Simulation summary

We ran r2SCAN+rVV10 on inverse perovskite NNd3Pb and found that its real part of the dielectric constant at a wavelength of 633 nm is 1.4 and its imaginary part of the dielectric constant at a wavelength of 633 nm is 15.

When AsPd4 (No. 114) is calculated with r²SCAN, the volume per atom is 15 Å^3/atom.

We ran r²SCAN on La2Mn3CuGe4 (P-4m2) and found that its maximum spin moment within an atomic sphere is 3.74 μB.

When Fe6Ge6Zr (No. 191) is calculated with r²SCAN, the electronic DOS at the Fermi energy is 0.19 per eV per atom.

We ran r²SCAN on Au3CuZn (No. 15) and found that its minimum copper–gold bond distance d_min is 2.68 angstrom and its minimum gold–zinc bond distance d_min is 2.69 angstrom.

We ran r²SCAN on Al9Pd3Sc2 (No. 15) and found that its compression modulus is 119 GPa.

When Au2NaRbSe2 (No. 38) is calculated with r2SCAN+rVV10 shifted to the HSE06 gap, the refractive index extrapolated to infinite wavelength is 2.32, the ε∞ is 5.39, the real refractive index (589 nm) is 2.50, the zero-frequency electronic birefringence Δn(0) is 0.454, the double refraction for 589 nm light is 0.572 and the direct absorption edge (α = 1 μm⁻¹) is 3.08 eV.

When F6K2Pa (No. 136) is calculated with r2SCAN shifted to the HSE06 gap, the direct absorption edge (α = 1 μm⁻¹) is 5.08 eV, the calculated energy difference ΔE (absorption onset minus band gap) is 1.92 eV, the direct absorption edge (α = 10 μm⁻¹) is 5.21 eV, the direct optical absorption coefficient α at λ = 589 nm is 0.00 per μm and the photovoltaic efficiency limit of a 0.5 μm film from direct optical transitions is 0.2 %.

We ran r²SCAN on PbCrTcO6 (P312) and found that its volume per atom is 13 Å^3/atom.

We ran r²SCAN on Ba2HfO6Pt (No. 225) and found that its minimum platinum–oxygen bond distance d_min is 2.03 angstrom, its minimum hafnium–oxygen bond distance d_min is 2.07 angstrom and its minimum barium–oxygen bond distance d_min is 2.89 angstrom.

We ran r²SCAN on GeNSc3 (No. 127) and found that its stiffness matrix element C11 is 224 GPa, its stiffness matrix element C12 is 69.0 GPa, its stiffness matrix element C13 is 74.6 GPa, its stiffness matrix element C33 is 203 GPa, its stiffness matrix element C44 is 70.9 GPa and its stiffness matrix element C66 is 80.6 GPa.

When AsIn (No. 136) is calculated with r2SCAN+rVV10, the energy spacing of the two uppermost valence bands is 0.00 eV.

When InPd4Pt3 (No. 12) is calculated with r²SCAN, the Drude plasma energy ħΩ_p is 3.91 eV, the rms electron group velocity at EF is 2.92 ×10⁵ m/s, the ρλ is 11.2 ×10⁻¹⁶ Ω m², the smallest principal plasma frequency is 3.64 eV, the ħω_p (max) is 4.07 eV and the ρλ product along the best axis is 10.3 ×10⁻¹⁶ Ω m².

When AsB2La3Rh9 (No. 164) is calculated with r²SCAN, the EFG tensor eigenvalue Vzz for B is 0.00 ×10²¹ V/m², the EFG tensor eigenvalue Vzz for As is -0.49 ×10²¹ V/m², the EFG asymmetry (As) is 0.00, the size of the As NMR quadrupolar coupling CQ is 3.70 MHz and the frequency of the uppermost As NQR line is 1.85 MHz.

We ran r²SCAN on CaAu2Ga2 (I4/mmm) and found that its real part of the dielectric constant at a wavelength of 633 nm is -17 and its imaginary part of the dielectric constant at a wavelength of 633 nm is 17.

We ran r2SCAN+rVV10 on BrCl3Nb (No. 12) and found that its compression modulus is 18 GPa.

We ran r2SCAN + spin-orbit coupling on LaRbSiTe4 (No. 11) and found that its r2SCAN+SOC band gap is 1.14 eV.

We ran r2SCAN+rVV10 on Br6Cs2CuSc (No. 225) and found that its enthalpy of formation is -1.7 eV per atom.

We ran r²SCAN on LiO7P2Sb (No. 4) and found that its oxygen 2p occupation number per atom is 5.0 and its mean energy of the filled oxygen 2p states measured from the valence band edge is -3.59 eV.

When NdSe4SmTl2 (No. 10) is calculated with r2SCAN+rVV10, the effective mass of electrons is 0.80 m_0.

We ran r²SCAN on InRuSn2 (No. 63) and found that its ⟨ε2^inter⟩ (800–2500 nm) is 22.

When SiTi5 (No. 155) is calculated with r²SCAN (remark: metallic, and in good metals electrons carry most of the heat), the ratio of bulk modulus to shear modulus is 2.49, the P-wave velocity VP is 6.57 km s⁻¹, the sound velocity vT (shear mode) is 3.36 km s⁻¹, the mean acoustic wave velocity is 3.77 km s⁻¹, the Debye characteristic temperature is 444 K and the κph,min is 1.2 W m⁻¹ K⁻¹.

We ran r²SCAN on CuLaPd4Sb2 (No. 166) and found that its reflectance at 450 nm is 45 %, its reflectance at 550 nm is 45 %, its reflectance at 633 nm is 53 % and its reflectance at 650 nm is 55 %.

We ran r²SCAN on Sc2TiGaC (P4/mmm) and found that its scandium 3d occupation number per atom is 1.8, its normalized first moment of the occupied Sc 3d projected density of states about EF is -2.25 eV, its titanium 3d occupation number per atom is 2.7, its normalized first moment of the occupied Ti 3d projected density of states about EF is -1.94 eV, its gallium 4s occupation number per atom is 1.3 and its normalized first moment of the occupied Ga 4s projected density of states about EF is -6.50 eV.